First-principles data

We ran r2SCAN+rVV10//rev-vdW-DF2 on the CH3OH* + F* → CH3O* + HF* step on the (100) surface of Ir (remark: the same calculation in rev-vdW-DF2 missed its lab check; a lower minimum lies just before the saddle; the top lies below the separated reactants or products) and found that its activation barrier from the separately adsorbed reactants is 0.05 eV.

When the reaction Mo(CH2CHCH2)Cp(CO)2* + O* → Mo(CH2CHCH2)(CO)2* + cyclo[CH(O)CHCHCHCH]* on Mo(110) precovered with 9.1 O per nm² (in-plane cell area 1.75 nm²) is calculated with optB88-vdW//rev-vdW-DF2 (remark: the same calculation in rev-vdW-DF2 missed its lab check on clean surfaces' barriers; the layer rearranges into a higher form than its reference, and a lower one may exist; the barrier may be too low, as DFT didn't follow the whole path; only an estimate, as no saddle converged), the activation barrier from the separately adsorbed reactants is 3.34 eV.